Calculated properties

Compound & Symmetry & Theory & ΔH_f [eV/atom] \\
\hline
CrVSiO5 & C2/c & HSE & -2.71 \\
Ge2WO5 & Cc & r²SCAN & -1.78 \\
Cu2ZnMnIn2O6 & Pm & r2SCAN+U & -1.52 \\
Ag2CuSbO4 & P2/c & r2SCAN+rVV10 & -0.82 \\